Q: What does DD-RSH-CAM give for Va_O in lanthanum oxyorthosilicate in C2/c (Wyck. 8f, x/a = 0.02, y/b = 0.09, z/c = 0.89) (remark: further charges may be stable)?
A: The charge-state transition level (+1/+2) referenced to the VBM is 4.98 eV, the charge-state transition level (+1/+2) under the CBM is 2.92 eV, the charge-state transition level (0/+1) referenced to the VBM is 5.96 eV, the donor ionization energy (0/+1) is 1.94 eV, the acceptor ionization energy (−1/0) is 7.04 eV and the charge-state transition level (−1/0) under the CBM is 0.86 eV.

Task: estimate the r2SCAN+rVV10 result for a (201)-oriented surface of WO(P2O7) in C2/m (top layer O, then 2 O, P (out of OP), half a plane of W, O (out of OP), 2 O and O).
Answer: specific surface energy 1.0 J/m2

Task: estimate the r2SCAN meta-GGA result for the orthorhombic magnesium silicon nitride (100) surface in Pna21 (top layer N, then MgSi, N and N, from the bulk band edges).
Answer: E_vac − E_VBM 5.7 eV

Task: estimate the r2SCAN meta-GGA result for the bismuth tungstate (010) surface in C2/m (top layer Bi2WO6, then Bi2WO6, from the bulk band edges).
Answer: E_vac − E_VBM 6.6 eV

Q: What does r2SCAN with HSE06 band edges give for Tb_Sc in ScGeSbO6 in P42nm (in the growth environment that most promotes this defect)?
A: The defect formation energy E^f for a mid-gap Fermi level is 1.34 eV.

Task: estimate the r2SCAN with HSE06 band edges result for N_O in scheelite-type calcium selenate (remark: further charges may be stable).
Answer: no. of unpaired electrons for defect charge +3 0.00, no. of unpaired electrons for defect charge +2 1, no. of unpaired electrons for defect charge +1 0.00, no. of unpaired electrons for defect charge 0 1 and no. of unpaired electrons for defect charge -1 0.00

Task: estimate the r2SCAN meta-GGA result for the MgCd4O5 (110) surface in I-4 (top layer half a plane of O, then Cd and O).
Answer: outward shift δz of outer O atoms with respect to mid-slab -0.22 Å

Task: estimate the HSE06 hybrid DFT result for Cl_S in Sr5SeS4 in C2/m (lattice site 4i, frac. coords [0.4, 0, 0.1]) (remark: further charges may be stable).
Answer: charge-state transition level (0/+1) referenced to the VBM 3.24 eV and donor ionization energy (0/+1) 0.05 eV